monoclinic ordered La2Br0.5Cl2.5 [Cm] by HSEsol → energy of formation -2.09 eV/atom
Sr2MgMn2P2O2 [I4/mmm] by r2SCANh → energy of formation -1.90 eV/atom
tetragonal Sr2TlBi5 intermetallic [I4/mmm] by r2SCAN → energy of formation -0.37 eV/atom
rhombohedral potassium iron oxide KFe3O5 [R32] by PBE+U → energy of formation -1.69 eV/atom
TiMo3N3 [Pm-3m] by r2SCAN → energy of formation -0.80 eV/atom
CaBi2S4 [R-3m] by r2SCAN → energy of formation -0.98 eV/atom
KMn3AsS2 [Immm] by r2SCAN → energy of formation -0.97 eV/atom
monoclinic lutetium bismuth selenide LuBiSe3 [P2_1/m] by r2SCAN+rVV10 → energy of formation -1.25 eV/atom